Computed values

compound & space group & system & functional & remark & result \\
\hline
Mn₄Co₃Pt & P4/mmm & - & LDA & - & orbital contribution to the magnetic moment of the most magnetic element 0.022 μB; ν_VRH 0.323; vL (polycrystal) 5.525 km/s; transverse elastic wave velocity in the polycrystal 2.826 km/s; Debye temperature ΘD from the average sound velocity 417.5 K \\
Rh3Co & Pm-3m & - & PBEsol & - & orbital contribution to the magnetic moment of the most magnetic element 0.084 μB \\
Fe₂Co & P3̄m1 & ε_biax = +2.4% in the (0001) plane, all other strains zero & WC & - & orbital contribution to the magnetic moment of the most magnetic element 0.071 μB \\
TaRuCoGa & F4̄3m & ε_biax = +2% in the (111) plane, all other strains zero & LDA & - & orbital contribution to the magnetic moment of the most magnetic element 0.035 μB; E_strained − E_unstrained 17.89 meV per atom; mean biaxial stress (tension positive) 10.41 GPa \\
CoRu₂Sb & Fm3̄m & (111) in-plane biaxial strain of +3% & rVV10 & - & orbital contribution to the magnetic moment of the most magnetic element 0.143 μB; E_strained − E_unstrained 27.22 meV per atom; mean biaxial stress (tension positive) 9.212 GPa \\
VMn2Si & P4/mmm & +3% biaxial strain in the (001) plane & WC & - & orbital contribution to the magnetic moment of the most magnetic element 0.015 μB; E_strained − E_unstrained 25.73 meV per atom; mean biaxial stress (tension positive) 12.20 GPa \\
PdNi₂ & P3̄m1 & (0001) in-plane biaxial strain of +1.5% & LDA & - & orbital contribution to the magnetic moment of the most magnetic element 0.071 μB \\
Fe₂AuPdNi₄ & P4/mmm & - & LDA & - & orbital contribution to the magnetic moment of the most magnetic element 0.074 μB; ν_VRH 0.315; vL (polycrystal) 5.599 km/s; transverse elastic wave velocity in the polycrystal 2.909 km/s; Debye temperature ΘD from the average sound velocity 427.2 K \\
TiCoNi2 & P4/mmm & - & PBEsol & - & orbital contribution to the magnetic moment of the most magnetic element 0.027 μB \\
full-Heusler ZrCo2Ga & Fm-3m & -2% biaxial strain in the (001) plane & PBEsol & - & orbital contribution to the magnetic moment of the most magnetic element 0.010 μB; E_strained − E_unstrained 8.716 meV per atom; mean biaxial stress (tension positive) -4.468 GPa \\
Ni3Pt4Cu & P4/mmm & - & r²SCAN & doubtful & orbital contribution to the magnetic moment of the most magnetic element 0.045 μB \\
MnCo & Pm3̄m & +4.5% uniaxial deformation along [001] & LDA & - & orbital contribution to the magnetic moment of the most magnetic element 0.031 μB; E_strained − E_unstrained 13.42 meV per atom; longitudinal stress in uniaxial tension (+) or compression (−) 8.653 GPa \\
VFeCoNi & Pmmm & - & r²SCAN & doubtful & orbital contribution to the magnetic moment of the most magnetic element 0.048 μB; ν_VRH 0.248; vL (polycrystal) 6.330 km/s; transverse elastic wave velocity in the polycrystal 3.662 km/s; Debye temperature ΘD from the average sound velocity 539.4 K \\
FePt2Co & Pmmm & - & PBEsol & - & orbital contribution to the magnetic moment of the most magnetic element 0.075 μB; ν_VRH 0.303; vL (polycrystal) 4.912 km/s; transverse elastic wave velocity in the polycrystal 2.611 km/s; Debye temperature ΘD from the average sound velocity 367.6 K \\
CoNi & P4/nmm & - & PBEsol & - & orbital contribution to the magnetic moment of the most magnetic element 0.070 μB \\
CrCu2ZnN & P4/mmm & -4.5% biaxial strain in the (001) plane, other dimensions held & r²SCAN & doubtful & orbital contribution to the magnetic moment of the most magnetic element -0.015 μB; E_strained − E_unstrained 58.33 meV per atom; mean biaxial stress (tension positive) -19.86 GPa \\
BaYMn₄P₄ & P4/mmm & at 3 gigapascals & r²SCAN & doubtful & orbital contribution to the magnetic moment of the most magnetic element 0.023 μB \\
TaMnIrNi & Pmmm & on the lattice of VMnIrNi & PBEsol & - & orbital contribution to the magnetic moment of the most magnetic element 0.019 μB \\
MnPtCu₂ & P4/mmm & - & PBEsol & - & orbital contribution to the magnetic moment of the most magnetic element 0.011 μB \\
V₃Hf₄Ga & Pmmm & - & PBEsol & doubtful & orbital contribution to the magnetic moment of the most magnetic element -0.112 μB \\
MnPtPd₂ & P4/mmm & at the lattice parameters of MnPtNi₂ & PBEsol & - & orbital contribution to the magnetic moment of the most magnetic element 0.069 μB \\
tetragonal Heusler MnRh₂Sb & - & - & LDA & - & orbital contribution to the magnetic moment of the most magnetic element 0.053 μB \\
TiRuCoCu & Pmmm & - & PBEsol & - & orbital contribution to the magnetic moment of the most magnetic element 0.076 μB \\
inverse Heusler Fe2CoSi & F-43m & +3% biaxial strain in the (001) plane & PBEsol & - & orbital contribution to the magnetic moment of the most magnetic element 0.034 μB; E_strained − E_unstrained 15.35 meV per atom; mean biaxial stress (tension positive) 8.259 GPa \\